[HSE06@PBE] Sb2Se2Te (space group R3m, no. 160), 2D form, thickness 1 layer: calculated bandgap = 1.10 eV
[PBEsol] AlInNSb (space group P3m1, no. 156) (remark: doubtful): mean carrier speed at the Fermi energy = 4.000 10⁵ m/s
[PET-OMAD-S (machine-learned potential)] Zr3CP (space group R3c, no. 161): V/N = 17.4 Å^3/atom
[revTPSS] MoWN2 (space group P3m1, no. 156), neutral molybdenum vacancy (VMo) (site 1 of 2), 32-atom supercell, elemental reference states (remark: doubtful: it includes the strain energy of another functional's geometry): defect formation energy = 0.97 eV
[HSE06] Zn4MgSSe4(11-20) (space group R3m, no. 160), thickness t = 6.0 Å: calculated minimum direct band gap = 3.207 eV
[PET-OMat-S (machine-learned potential)] TaAg2CuSe4 (space group P-42m, no. 111): Voigt–Reuss–Hill shear modulus = 13.06 GPa, E_Hill = 33.50 GPa, highest zone-center phonon frequency of the computed cell = 250.7 cm-1
[PET-OMat-S (machine-learned potential)] Sc4Au4Sn3Ge (space group P-43m): Voigt–Reuss–Hill shear modulus = 40.40 GPa, E_Hill = 105.4 GPa, highest zone-center phonon frequency of the computed cell = 225.6 cm-1, mixing enthalpy with respect to F-43m ScAuSn and F-43m ScAuGe = 7.939 meV atom⁻¹, ν_H = 0.305, polycrystalline longitudinal sound velocity = 4.088 km/s
[optB88-vdW] Ta3S5Te (space group Cm, no. 8): density of electronic states g(E) within roughly 0.2 eV on either side of the Fermi level = 0.342 states/eV per atom